DFT results

## VNi3, (10-10)-oriented slab, about 8 Å thick, with Cu for the outermost Ni
DFT-PBEsol results
density of states within about 0.2 eV of the Fermi energy: 0.754 states/eV per atom

## Ti2Pt(1 0 0) surface in I4/mmm, 7.8 Å film
DFT-r2SCAN results
density of states within about 0.2 eV of the Fermi energy: 1.025 states/eV per atom

## Sr2YCu3O6(1 0 1) surface in P4/mmm, 7.1 Å film
BEEF-vdW results
density of states within about 0.2 eV of the Fermi energy: 0.396 states/eV per atom

## SrAg2InGa in Imm2, (010) surface, 4.5 Å film
r²SCAN+SOC results
density of states within about 0.2 eV of the Fermi energy: 0.539 states/eV per atom

## ScTiP in P4/nmm
HSEsol results
density of states within about 0.2 eV of the Fermi energy: 0.665 states/eV per atom

## CaZn2Si2(1 0 0) surface in I4/mmm, 6.3 Å film
DFT-HSE06 results
density of states within about 0.2 eV of the Fermi energy: 0.357 states/eV per atom

## ZrTiPdIn(1 1 0) surface in P4mm, 8.5 Å film
r²SCAN+SOC results
density of states within about 0.2 eV of the Fermi energy: 1.027 states/eV per atom

## CeNiSb2(1 0 1) surface in P4/nmm, 11.8 Å film
DFT-r2SCAN results
density of states within about 0.2 eV of the Fermi energy: 1.434 states/eV per atom

## HfCu2 in P6/mmm
DFT-PBEsol results
density of states within about 0.2 eV of the Fermi energy: 0.481 states/eV per atom
avg. Fermi velocity vF: 4.557 10⁵ m/s

## V2IrTe6(1 1 0) surface in C2/m, 7.7 Å film
DFT-PBEsol results
density of states within about 0.2 eV of the Fermi energy: 0.749 states/eV per atom
highest spin moment of any atom: 0.000 μ_B

## YRh4Ge2 in P42/mnm, (001) surface, 7.7 Å film
HISS results
density of states within about 0.2 eV of the Fermi energy: 0.584 states/eV per atom

## Sc2Co2Zn, (100)-oriented slab, about 10 Å thick (on the ordered crystal's own axes)
DFT-HSE06 results
density of states within about 0.2 eV of the Fermi energy: 0.488 states/eV per atom

## LaAuSi in P-6m2
rMGGAC results
density of states within about 0.2 eV of the Fermi energy: 0.595 states/eV per atom
avg. Fermi velocity vF: 3.017 10⁵ m/s

## Au4In2Sb(11-20) surface in R-3m, 3.6 Å film
DFT-HSE06 results
density of states within about 0.2 eV of the Fermi energy: 0.437 states/eV per atom

## ScZrBi, (001)-oriented slab, about 8 Å thick (on the ordered crystal's own axes), with Lu for the outermost Sc
DFT (LDA) results
density of states within about 0.2 eV of the Fermi energy: 0.813 states/eV per atom

## Nb3N2(0001) surface in R-3c, 10.3 Å film
DFT (LDA) results
density of states within about 0.2 eV of the Fermi energy: 0.662 states/eV per atom

## Mg6AuBi2(10-10) surface in P-62m, 19.8 Å film
r²SCAN+SOC results
density of states within about 0.2 eV of the Fermi energy: 0.171 states/eV per atom

## LiAg3Ru2O6(0 1 0) surface in C2/m, 13.3 Å film
DFT-PBEsol results
remark: doubtful: the cell isn't fully relaxed
density of states within about 0.2 eV of the Fermi energy: 0.421 states/eV per atom
spin polarization near the Fermi level: -36.52 %
highest spin moment of any atom: 1.065 μ_B

## CaCrO3, (001)-oriented slab, about 8 Å thick, with Se for the outermost O
MVS results
density of states within about 0.2 eV of the Fermi energy: 0.390 states/eV per atom
spin polarization near the Fermi level: 100 %
highest spin moment of any atom: 2.670 μ_B

## Ag2AsSe3 in Imm2, (010) surface, 18.0 Å film
r²SCAN+D4 results
density of states within about 0.2 eV of the Fermi energy: 0.408 states/eV per atom

## YbIr(1 1 0) surface in Pm-3m, 6.9 Å film
DFT-PBEsol results
remark: doubtful
density of states within about 0.2 eV of the Fermi energy: 4.205 states/eV per atom

## NbMo4 in I4/m
DFT-r2SCAN results
density of states within about 0.2 eV of the Fermi energy: 0.497 states/eV per atom

## Co5Cu2 in Immm
BEEF-vdW results
density of states within about 0.2 eV of the Fermi energy: 1.092 states/eV per atom
spin polarization near the Fermi level: -72.09 %
highest spin moment of any atom: 1.662 μ_B

## RhCu4Al5(1 0 1) surface in P4/m, 10.9 Å film
optPBE-vdW results
density of states within about 0.2 eV of the Fermi energy: 0.321 states/eV per atom